Simulation summary

With DFT-r2SCAN, we obtain for YMgSn2 in I-42m a −ΔE for reaction with Mg(s) of 0.28 eV per Mg atom and a first-step mass gain due to Mg uptake of 13.9 %.

Calculations on Y5Al2Bi2 in Cmce with DFT-r2SCAN yield a −ΔE for reaction with Mg(s) of 0.05 eV per Mg atom and a first-step mass gain due to Mg uptake of 13.3 %.

With DFT-r2SCAN, we obtain for Lu2Se in P63/mmc (remark: the crystal is unstable) a −ΔE for reaction with Mg(s) of 0.16 eV per Mg atom.

Calculations on Ca2ScO3 in Immm, #71 with DFT-r2SCAN (remark: the crystal is unstable) yield a −ΔE for reaction with Mg(s) of 0.75 eV per Mg atom.

With DFT-r2SCAN, we obtain for Pu6In2C in Fm-3m, #225 a −ΔE for reaction with Mg(s) of 0.00 eV per Mg atom and a first-step mass gain due to Mg uptake of 0.0 %.

Calculations on NaNi4Zn8 in I4/mmm, #139 with DFT-r2SCAN (remark: the crystal is unstable) yield a −ΔE for reaction with Mg(s) of 0.40 eV per Mg atom.

With DFT-r2SCAN, we obtain for V4C3 in Cmmm, #65 (remark: the crystal is unstable) a −ΔE for reaction with Mg(s) of 0.01 eV per Mg atom.

Calculations on Y2Zn2Te in P-6m2, #187 with DFT-r2SCAN yield a −ΔE for reaction with Mg(s) of 0.08 eV per Mg atom and a first-step mass gain due to Mg uptake of 5.2 %.

Calculations on Y2Ge in Cmcm with DFT-r2SCAN (remark: the crystal is unstable) yield a −ΔE for reaction with Mg(s) of 0.92 eV per Mg atom.

Calculations on La8Bi5Te in I-4 with DFT-r2SCAN (remark: the crystal is unstable) yield a −ΔE for reaction with Mg(s) of 0.36 eV per Mg atom.

Calculations on Zr4BN3 in Pm-3m, #221 with DFT-r2SCAN yield a −ΔE for reaction with Mg(s) of 0.00 eV per Mg atom and a first-step mass gain due to Mg uptake of 0.0 %.